DFT results

LaPtAs, (110)-oriented film, about 7 Å thick (on the ordered crystal's own axes), with Y for the outermost La by r²SCAN (remark: doubtful: so small a gap may close between the k-points) → theoretical band gap 0.05 eV
cubic TiRhCoZn (110) (No. 216), 4.2 Å film by r²SCAN → nearest-neighbor distance averaged over all atoms 2.355 Å, extent of the slab's atomic coordinates along the surface normal 2.462 Å, min. internuclear distance 2.250 Å
orthorhombic Pb4SnS4Se (No. 44) by HSE → theoretical band gap 0.53 eV
LaPd2Ga (R-3m), (11-20) surface, 13.1 Å film by HISS (remark: doubtful: it includes the strain energy of another functional's geometry) → surface energy γ 1.18 J m-2
monoclinic FeCoPt3Ni4 (No. 8) by EAM (force field) → G_VRH 55.41 GPa, Young's modulus E in the Hill approximation 152.1 GPa, ω_max(Γ) of the simulation cell 262.5 1/cm, energy of mixing ΔE_mix (reference states: Co2Pt3Ni4 and Fe2Pt3Ni4, both in space group C2/m) -1.555 meV per atom, ν_H 0.372, longitudinal acoustic velocity (polycrystalline average) 4.343 km s⁻¹
CoPtCu2 (P4mm) by LDA → DOS near E_F (about ±0.4 eV) 0.859 states/eV per atom, DOS spin polarization near E_F -47.91 %, largest local magnetic moment (spin contribution) 1.599 μB
cubic Rb3RhH6 (No. 225) by PET-OMat-S+D3(BJ) (machine-learned potential) → G_VRH 16.57 GPa, Young's modulus E in the Hill approximation 41.06 GPa, elastic tensor component C11 54.91 GPa, elastic tensor component C12 11.88 GPa, elastic tensor component C44 13.90 GPa, ν_H 0.239
rhombohedral La2Pd6P (0001) (No. 166), 5.7 Å film by rev-vdW-DF2 → theoretical band gap 0.00 eV
tetragonal Zr4NiGa (100) (No. 97), 13.3 Å film by LDA → DOS near E_F (about ±0.2 eV) 1.265 states/eV per atom
orthorhombic Hf3CuC (No. 63) by PET-OMAD-S (machine-learned potential) → average volume per atom 16.1 Å³ per atom
Hf2ZrTiN2 (Amm2), neutral Hf-on-Zr antisite, 24-atom cell, from the pure elements by GGA-PBEsol → energy of formation 0.03 eV
rhombohedral VCo2Si3 (No. 160) by GGA-PBEsol → DOS near E_F (about ±0.4 eV) 0.492 states/eV per atom